DFT-r2SCAN predicts that rhombohedral Pb3CuRu4O14 (R-3m) has a D_calc of 8.22 g/cm3, an energy relative to competing phases of 15 meV/atom, a cohesive energy of 4.66 eV per atom and an electronic density of states at the Fermi level N(EF) of 0.30 per eV per atom.
a learned potential, on slabs that it relaxed and DFT didn't predicts that BaZnO2 (P3121) has a weighted surface energy ⟨γ⟩ from the Wulff construction (slabs optimised with an ML potential, not with DFT) of 1.05 J/m^2, an area fraction of the dominant facet family in the Wulff shape (MLIP-relaxed slabs, no DFT relaxation) of 20 %, an equilibrium crystal shape (ECS) flatness (slabs relaxed by ML potential, not DFT) of 1.12, a Wulff shape elongation (MLIP-relaxed slabs, no DFT relaxation) of 1 and a sphericity of the equilibrium crystal shape from slabs relaxed with a machine-learning potential rather than DFT of 0.97.
DFT-r2SCAN gives the (311) face of cubic HfAuIn (F-43m) (remark: may be polar) a surface energy σ of 1.78 J/m^2.
DFT-r2SCAN gives orthorhombic Lu2ZrO5 (Cmcm) an ion-clamped dielectric constant of 3.71, a lowest optical phonon frequency at Γ of 83 cm-1 and a maximum phonon frequency ω_max at Γ (with NAC) of 775 cm-1.
DFT-HSE06 predicts that orthorhombic BePtBr6 (Ibam) has a calculated Eg of 2.05 eV.
DFT-HSE06 gives tetragonal SrMn2N4 (I422) a calculated minimum direct band gap of 1.71 eV.
DFT-r2SCAN gives orthorhombic Cr2IrPt (Cmcm) a D_calc of 14.63 g/cm3, an energy relative to competing phases of 52 meV/atom, a cohesive energy of 5.26 eV per atom and an electronic density of states at the Fermi level N(EF) of 0.57 per eV per atom.
DFT-HSE06 gives monoclinic AgMgInSe3 (Cm) a calculated Eg of 1.21 eV.
DFT-r2SCAN predicts that trigonal Li2Ca2Sn2Te5 (P-3m1) has a D_calc of 4.87 g/cm3, an energy relative to competing phases of 22 meV/atom and a cohesive energy of 3.39 eV per atom.
r²SCAN+rVV10 predicts that triclinic ordered NbSe0.5S2.5 (P-1) has an E_f of -0.90 eV per atom.
DFT-r2SCAN gives Ta2Te2O11 (C2/c) a magnetic moment of 0.00 μ_B/atom.
DFT (LDA) gives hexagonal LiCa2Os3 (P63/mmc) a D_calc of 10.64 g/cm3, an energy relative to competing phases of 39 meV/atom and an electronic density of states at the Fermi level N(EF) of 0.36 per eV per atom.